Simulation summary

r2SCAN+rVV10 run on rhombohedral Bi1 F24 P7 Pt2 (022̄1) (R3m) finished: surface energy = 0.13 J/m²
r²SCAN run on V5Ag (P4/nmm), (001) surface finished: work function = 3.94 eV
r2SCAN+U run on orthorhombic B1 Ni3 O5 (Pbam) finished: bulk modulus = 192 GPa
r2SCAN+rVV10 run on monoclinic La2 Mg1 N4 Si1 (P2₁/m) finished: density = 5.85 g/cm³, energy above competing phases = -12 meV/atom, cohesive energy = 5.80 eV/atom
HSE06 run on tetragonal Ca17 O18 Pb1 (P4/mmm) finished: calculated band gap = 2.99 eV
r2SCAN+rVV10 run on hexagonal C24 Ca3 F2 (P6/mmm) finished: shear modulus = 90 GPa, Young's modulus = 224 GPa
r²SCAN run on orthorhombic Al1 Si1 Y2 (Amm2) finished: volume = 23.5 Å³ per atom
RPBE run on HfNiB2 (Cmcm), compare: mixture finished: volume in RPBE = 10.38 Å³ per atom, formation energy in RPBE = -0.725 eV per atom
r²SCAN run on tetragonal Ca1 Ru1 Si1 (P4/nmm) finished: net moment = 0.00 μB per atom
r2SCAN0 run on Cs15Ca16NiI16Br32 (Cm) finished: volume = 39.2 Å³ per atom
r2SCAN+U+rVV10 run on majindeite (Mg₂Mo₃O₈), (112̄0) face finished: ionization potential = 6.08 eV
r2SCAN+D4 run on trigonal Ga2 S2 Si1 (101̄8) (P3̄m1) (remark: may be polar) finished: surface energy = 0.78 J/m²
r²SCAN run on tetragonal Cu3 Ni1 Ti3 W2 (I4mm) (remark: the magnetic order is undecided) finished: largest atomic moment = 0.35 μB, magnetisation = 0.05 T, size of the spin polarisation at Fermi level = 1 %, lead of parallel spins over the best other order = 0.0 meV per magnetic atom
r²SCAN run on TiMn (Pm-3m) finished: shear modulus = 53 GPa, Young's modulus = 133 GPa
r²SCAN run on tetragonal La4 N1 O1 (P4/nmm) (remark: the magnetic order is undecided) finished: net moment = 0.12 μB per atom
r2SCAN+rVV10 run on rhombohedral Ca2 O5 Sc2 (0001) (R3̄m) finished: ionization potential = 7.50 eV